DFT results

| Formula | Space group | System | Theory | Remark | Result |
|---|---|---|---|---|---|
| PtAl | P2₁3 | freestanding 1.22 nm (100) film, 10 at. layers, each face Al/Pt-term. and cut 0.92 Å above next Al/Pt layer, ordered Cl(ads) on top face, 4.2 at./nm², T = 300 K, I ∥ lower-conductance in-plane <100> | RPBE on rescaled r²SCAN geometries | not checked against measurements | conductance per unit width in the ballistic limit 4.08 G₀/nm; area-normalized ballistic conductance 0.256 ×10¹⁵ S/m²; ballistic conductance per unit area relative to bulk 1.10; CRTA conductivity divided by the bulk value at identical τ 1.01; ballistic conductance normalized to the clean-film value in the same crystallographic direction 0.800 |
| Nb₃Al | Pm3̄n | freestanding 1.24 nm (100) film, slab of 9 atomic layers with two Al/Nb-terminated surfaces, conduction at 300 K along the in-plane <100> axis of higher conductivity | PBEsol on rescaled r²SCAN geometries | not checked against measurements; functionals differ widely on its moments | Sharvin conductance per unit width with EF shifted by -0.2 eV 8.35 G₀/nm; Sharvin conductance per unit width with EF shifted by -0.1 eV 9.00 G₀/nm; Sharvin conductance per unit width with EF shifted by +0.1 eV 8.75 G₀/nm; Sharvin conductance per unit width with EF shifted by +0.2 eV 9.31 G₀/nm |
| TaAs | I41md | free-standing 0.59 nm thick (001) film, 4 atomic layers, unlike faces with the top one Ta-terminated, with 8.4 F atoms/nm² adsorbed in an ordered layer on the top face, 300 K, current along the more conductive in-plane <100> axis | r2SCAN meta-GGA | not checked against measurements | conductance per unit width in the ballistic limit 4.53 G₀/nm; area-normalized ballistic conductance 0.599 ×10¹⁵ S/m²; ballistic conductance per unit area relative to bulk 14.7; CRTA conductivity divided by the bulk value at identical τ 11.9 |
| Ir | Fm-3m | free-standing 3.95 nm thick (110) film, 29 atomic layers, 300 K, current along [001] | PBEsol on rescaled r²SCAN geometries | not checked against measurements; a lower magnetic state may have been missed | conductance per unit width in the ballistic limit 67.8 G₀/nm; area-normalized ballistic conductance 1.34 ×10¹⁵ S/m²; ballistic conductance per unit area relative to bulk 0.649; CRTA conductivity divided by the bulk value at identical τ 0.428 |
| Al₂Sc | Fd3̄m | freestanding 0.65 nm (111) film, slab of 5 atomic planes cleaved to leave Al 1.64 Å above the underlying Sc plane on each face, conduction along [12̄1] at 300 K | RPBE on rescaled r²SCAN geometries | not checked against measurements; very sensitive to the Fermi level | conductance per unit width in the ballistic limit 3.66 G₀/nm; area-normalized ballistic conductance 0.428 ×10¹⁵ S/m²; ballistic conductance per unit area relative to bulk 0.798; CRTA conductivity divided by the bulk value at identical τ 0.705 |
| Ni | Fm-3m | free-standing 0.4 nm thick (111) film, 2 atomic layers, 300 K, current along [1-21] | DFT (PBEsol) | not checked against measurements | Sharvin conductance per unit width with EF shifted by -0.2 eV 9.06 G₀/nm; Sharvin conductance per unit width with EF shifted by -0.1 eV 8.93 G₀/nm; Sharvin conductance per unit width with EF shifted by +0.1 eV 9.31 G₀/nm; Sharvin conductance per unit width with EF shifted by +0.2 eV 9.52 G₀/nm |
| MoP | P6̄m2 | freestanding 0.84 nm (101̄0) film, 6 atomic planes, asymmetric terminations, P-terminated upper surface with an ordered array of 9.7 O adatoms per nm², 300 K, current parallel to [12̄10] | PBEsol + non-self-consistent spin-orbit coupling on rescaled r²SCAN geometries | not checked against measurements | Sharvin conductance per unit width with EF shifted by -0.2 eV 5.65 G₀/nm; Sharvin conductance per unit width with EF shifted by -0.1 eV 5.97 G₀/nm; Sharvin conductance per unit width with EF shifted by +0.1 eV 6.01 G₀/nm; Sharvin conductance per unit width with EF shifted by +0.2 eV 5.74 G₀/nm |
| OsSi | Pm3̄m | freestanding 1.91 nm (100) film, 13 atomic layers thick, Si-terminated top and bottom, current in the [010] direction at 300 K | PBEsol + non-self-consistent spin-orbit coupling on rescaled r²SCAN geometries | not checked against measurements; functionals differ widely on its moments; run without spin, though it may be magnetic | Sharvin conductance per unit width with EF shifted by -0.2 eV 15.1 G₀/nm; Sharvin conductance per unit width with EF shifted by -0.1 eV 15.7 G₀/nm; Sharvin conductance per unit width with EF shifted by +0.1 eV 14.1 G₀/nm; Sharvin conductance per unit width with EF shifted by +0.2 eV 11.4 G₀/nm |